DFT results

AgAuCu3In (P-3m1), P-3m1 order with 100% unlike pairs; PBEsol; cell volume per atom 14.7 Å3/atom
TbRu2CP (Cmcm); r²SCAN (remark: doubtful: it includes the strain energy of another functional's geometry); heat of formation -0.81 eV atom⁻¹